Computed values

1. rhombohedral Bi2SrLi4 (space group R-3m, #166), (11-20) facet, d_slab = 7.2 Å: r²SCAN CBM depth below vacuum 3.32 eV
2. orthorhombic K2CsBr3 (space group Immm, #71), (010) facet, d_slab = 10.3 Å: r²SCAN CBM depth below vacuum 1.06 eV
3. tetragonal PbCaBa (space group P4/nmm, #129), (100) facet, d_slab = 10.5 Å: HSE CBM depth below vacuum 2.38 eV
4. tetragonal PtTl2Cl5Br (space group I4mm, #107), (100) facet, d_slab = 6.9 Å: r2SCAN+rVV10 CBM depth below vacuum 5.29 eV
5. orthorhombic ZrSnS3 (space group Pnma, #62), (010) facet, d_slab = 5.5 Å: HISS CBM depth below vacuum 3.89 eV
6. orthorhombic SiSn (space group Pnnm, #58), (100) facet, d_slab = 12.0 Å, hydrogen termination: LAK CBM depth below vacuum 3.36 eV
7. tetragonal AlInS2 (space group I4/mcm, #140), (100) facet, d_slab = 3.9 Å: r2SCAN+D4 CBM depth below vacuum 5.00 eV
8. monoclinic SnSeTe (space group C2/m, #12), (100) facet, d_slab = 5.8 Å: GGA-PBEsol CBM depth below vacuum 5.52 eV
9. Ga5NPAs3 (space group Imm2), (100) surface, 7.6 Å film: optPBE-vdW CBM depth below vacuum 4.75 eV
10. orthorhombic Fr2Se3 (space group Cmc21, #36), (110) facet, d_slab = 6.5 Å: GGA-PBEsol CBM depth below vacuum 2.50 eV
11. monoclinic SbSe2 (space group C2/m, #12), freestanding sheet, 1 ML: rMGGAC CBM depth below vacuum 3.70 eV
12. hexagonal Ba2Zn2SiSn (space group P-6m2, #187), (11-20) facet, d_slab = 4.5 Å: HSE CBM depth below vacuum 2.25 eV
13. HgMgI2, (11-20) surface slab, ca. 8 Å thick, in the ordered crystal's own setting, outermost I sites occupied by Cl: HSE06+D3(BJ) CBM depth below vacuum 2.76 eV
14. BaAl2Te4 (space group P4/nbm), (100) surface, 12.7 Å film: BLYP+D3 CBM depth below vacuum 2.95 eV
15. WMoS3Te (space group Cm), sheet, 1 layer: r²SCAN (remark: doubtful) CBM depth below vacuum 4.57 eV
16. alpha-MgCl2 (space group R-3m), sheet, 4 layers: HLE16 CBM depth below vacuum 2.61 eV
17. tetragonal Al2TeSe4 (space group I4/m, #87), (100) facet, d_slab = 11.2 Å: r²SCAN CBM depth below vacuum 4.89 eV
18. rhombohedral Al5As3Sb2 (space group R3m, #160), (11-20) facet, d_slab = 4.1 Å: HISS+SOC CBM depth below vacuum 3.51 eV
19. monoclinic Ge3Se2Te (space group P21/m, #11), (010) facet, d_slab = 10.1 Å: HISS CBM depth below vacuum 4.21 eV
20. rhombohedral CuCs5Sb2 (space group R-3m, #166), (11-20) facet, d_slab = 12.7 Å: LDA CBM depth below vacuum 1.16 eV
21. monoclinic TiK2Br4I2 (space group C2/m, #12), (001) facet, d_slab = 18.7 Å: HSE12 CBM depth below vacuum 4.11 eV
22. rhombohedral CdCN2 (cadmium cyanamide) (space group R-3m, #166), (11-20) facet, d_slab = 5.3 Å: r²SCAN CBM depth below vacuum 2.60 eV
23. InCl3 (indium(III) chloride), freestanding sheet: HSE CBM depth below vacuum 3.78 eV
24. trigonal CoLiRb2Cl6 (space group P-3m1, #164), (11-20) facet, d_slab = 13.7 Å: r²SCAN CBM depth below vacuum 4.96 eV